{"compound": "NbOI2-type NbOBr2 monolayer", "system": "at +4% strain along the metal-oxygen chain axis with the other axis held, relaxed from a polar start", "method": "DFT-LDA", "remark": "not checked against measurements", "lattice constant along the metal-oxygen chain axis [Å]": 3.966, "lattice constant along the halogen-bridged axis [Å]": 6.903, "thickness from atomic positions (z_max − z_min) [Å]": 4.12, "metal dimerization (long minus short metal-metal distance across the halogen bridges) [Å]": 0.940, "2D in-plane polarization Pin [pC/m]": 200, "effective charge per metal atom averaged over the polar displacement [e]": 9.1}